Computed values

crystal & symmetry & system & theory & remark & result \\
\hline
ScGe2TaO6 & Amm2 & - & MS1 & - & computed energy band gap 3.28 eV \\
Cd4SSeTe2 & R3m & (0001) in-plane biaxial strain of -0.5% & Stillinger-Weber (force field) & without LO-TO splitting & ω_max(Γ) 346 cm⁻¹ \\
Sn2Te5 & C2/m & - & PET-MAD-S 1.6 (machine-learned potential) & - & Voigt–Reuss–Hill shear modulus 10.39 GPa; aggregate Young's modulus Y (VRH) 25.21 GPa; Poisson's ratio (Voigt–Reuss–Hill average) 0.213; aggregate compressional wave velocity VP 2.239 km s⁻¹; vt (polycrystal) 1.352 km s⁻¹; Debye characteristic temperature from elastic data 134.1 K \\
YNbN2 & P63/mmc & - & TPSS & - & computed energy band gap 0.00 eV \\
AlInPAs & Pmm2 & - & DFT-HSE06 & doubtful: it includes the strain energy of another functional's geometry & formation energy -0.50 eV/atom \\
Sn3Ca2O8 & C2/m & +2% strain along [010], no Poisson relaxation & DFT-r2SCAN & - & E_strained − E_unstrained 4.018 meV atom⁻¹; tension-positive uniaxial stress 4.562 GPa \\
CsPdO6Cl & P312 & - & DFT-PBEsol & - & lowest optical-branch frequency at the BZ center (negative for an imaginary mode) 52.95 cm⁻¹; ε∞ (isotropic average) 5.093; mean long-wavelength refractive index 2.257 \\
AlGaIn2Sb4 & P3m1 & - & DFT-r2SCAN & without LO-TO splitting & ω_max(Γ) 314 cm⁻¹ \\